First-principles data

Crystal; Case; Method; Wiberg bond order from Zn to the ligand's phenolic O; Zn–OH₂ bond order (Wiberg)
[Zn(C6H5O)(H2O)5]⁺ dissolved in water; "octahedral, singlet, ligand bound by 1 phenolic O; ligand, in any protonation state: phenolate"; ωB97M-V/SMD//B3LYP-D4 with no outer waters; 0.17; 0.10